Calculated properties

r²SCAN+rVV10 predicts that Fm-3m Pt(111) on F-43m SiC(110), fit 2 has a shortest film–substrate distance of 2.07 angstrom and a potential step due to the interface dipole of 0.282 eV.

r²SCAN+rVV10 gives monolayer scandium oxybromide stacked on monolayer arsenene an interlayer binding energy per unit area of 9.61 meV/Å^2, a van der Waals gap of 3.65 angstrom and an interface dipole barrier of -0.0741 eV.

r²SCAN+rVV10 with HSE06 band edges gives hexagonal gallium nitride (101̄0) with a tetragonal niobium phosphide (001) overlayer (remark: this method failed a lab check: a barrier's change between two metals on one substrate) an electron barrier height of 1.17 eV and a hole barrier height of 2.03 eV.

r²SCAN+rVV10 with HSE06 band edges predicts that tetragonal copper zinc germanium selenide (001) with a cubic silver(100) overlayer (remark: this method failed a lab check: a barrier's change between two metals on one substrate) has an electron barrier height of 0.0220 eV and a hole barrier height of 0.773 eV.

r²SCAN+rVV10 gives the orthorhombic tin monosulfide (100)/cubic lithium zinc phosphide (110) interface an ideal work of separation (W_sep) of 0.492 J m-2, a shortest film–substrate distance of 2.37 angstrom and a potential step due to the interface dipole of 0.0274 eV.

G₀W₀@r²SCAN gives Sn₂CdBeP₄ in #82 (start: r²SCAN) a lowest direct QP gap from one-shot GW starting from r2SCAN of 1.65 eV and an energy difference between the lowest direct and fundamental quasiparticle gaps (G₀W₀, r²SCAN starting point) of 0.00 eV.

r²SCAN+rVV10 predicts that the rhombohedral Ba₂NF(011̄2)/cubic silicon(111) interface, coincidence cell 4 has a shortest film–substrate distance of 3.49 angstrom.

r²SCAN+rVV10 with HSE06 band edges gives orthorhombic dicalcium germanide (001)/rhombohedral KPrO₂(101̄4), coincidence cell 2 (remark: 4f levels left out) an E_v(Ca₂Ge) - E_v(KPrO₂) of 4.19 eV and an E_c(Ca₂Ge) - E_c(KPrO₂) of -0.140 eV.